{"formula": "tetragonal WSi2", "sg": "I4/mmm", "xc": "SCAN", "electronic density of states near the Fermi level (within about 0.2 eV) [states/eV per atom]": 0.061}
{"formula": "GeSi7", "sg": "R3", "case": "antimony dopant on a germanium site (SbGe), 1 in every 4 substituted", "xc": "r2SCAN meta-GGA", "remark": "doubtful", "electronic density of states near the Fermi level (within about 0.4 eV) [states/eV per atom]": 0.153}
{"formula": "CaSc2ZrO6(010)", "sg": "P21/c", "case": "7.7 Å slab", "xc": "DFT (PBEsol)", "conduction band minimum below the vacuum level [eV]": 2.5}
{"formula": "TaWS2Se2", "sg": "P-6m2", "xc": "DFT-LDA", "mean atomic volume [Å3/atom]": 19}